Task: estimate the r2SCAN+rVV10 result for indium monoselenide [R3m] (remark: doubtful: it includes the strain energy of another functional's geometry).
Answer: formation energy -0.7 eV/atom
When InSe (R3m) is measured, the formation enthalpy is -118 kJ/mol (rhombohedral, 298 K).

Task: estimate the PET-MAD-S 1.6 (machine-learned potential) result for ordered HgS$_{0.5}$Se$_{0.5}$ [P3m1].
Answer: formation energy -0.2 eV/atom

Q: What does SevenNet-l3i5 (machine-learned potential) give for α-diplatinum silicide (remark: doubtful)?
A: The formation energy is -0.7 eV/atom.
In experiments on it, the formation enthalpy is -213 kJ/mol (298 K).

Task: estimate the PBEsol result for Co1 Mn1 P1 [Pnma] (remark: doubtful: it includes the strain energy of another functional's geometry).
Answer: formation energy -0.7 eV/atom

Q: What does PBE give for Al1 As2 Ga2 In3 P4 [Cm] (remark: doubtful: it includes the strain energy of another functional's geometry)?
A: The formation energy is -0.3 eV/atom.

Task: estimate the PET-OMat-S+D3(BJ) (machine-learned potential) result for a sheet of Ga2TeSe [R3m] (1 layer).
Answer: formation energy -0.3 eV/atom

Task: estimate the PET-OMat-S (machine-learned potential) result for ordered Sc$_{0.6}$Al$_{0.2}$In$_{0.2}$N [Imm2].
Answer: formation energy -1.3 eV/atom

Q: What does r2SCAN+rVV10 give for ordered Ge$_{0.7}$Sn$_{0.2}$Si$_{0.1}$ [Imm2] (remark: doubtful: it includes the strain energy of another functional's geometry)?
A: The formation energy is 0.1 eV/atom.